1. Al₄CuIr₂Ag (P4mm): r²SCAN+D3(BJ) calculated band gap 0.00 eV
2. Rb2TeCl2Br4 (I4/m): DFT (PBEsol) a-axis lattice constant 7.509 angstrom, lattice parameter c 10.46 angstrom, volumetric mass density 3.878 g/cc, mean nearest-neighbour distance 2.860 angstrom
3. PdSrSb (P6̄m2), under uniaxial strain of +2% in the [11̄00] direction: rev-vdW-DF2 lowest q = 0 optical phonon frequency ν_opt (minus sign if imaginary) 85.21 cm⁻¹
4. MgCaCs₂As₂ (P4̄m2): PET-MAD-S 1.6 (machine-learned potential) volume per atom 33.9 Å³/atom
5. Cu₂AgNi (P2/m): DFT (PBEsol) mean density of states in a window of roughly ±0.2 eV centred on EF 0.539 states/eV per atom, Fermi velocity averaged over the Fermi surface 4.798 10⁵ m/s, G_VRH 56.34 GPa, Hill Young's modulus EH 151.8 GPa, intraband plasma frequency ωp (isotropic average) 5.854 eV, ⟨ρλ⟩ (orientational average) 8.679 10⁻¹⁶ Ω m²
6. TlAgGeF₆ (P312): mBJ calculated minimum direct band gap 5.011 eV
7. Pt₄Ta (I4/m): HSEsol+SOC calculated band gap 0.00 eV
8. NaCl-type CaTe, under biaxial strain of +4.5% in the (110) plane, other dimensions fixed: OFR2 strain-induced change in total energy 34.22 meV/atom, avg. in-plane stress (+ = tension) 3.728 GPa